Computed values

Compound	System	Functional	Remark	Areal energy density of the domain wall [mJ/m²]
180° DW on (010) in o-Hf0.5Zr0.5O2 (Pca21)	with the tetragonal pattern reversed and the polar layers in register, which is locally Pbca, cations ordered in planes that alternate along b	HSE06 on r²SCAN+rVV10 geometries	not checked against measurements	-12.7